{"compound": "LaCoN₃", "space_group": "Cmmm", "method": "DFT-HSE06", "theoretical band gap [eV]": 0.0}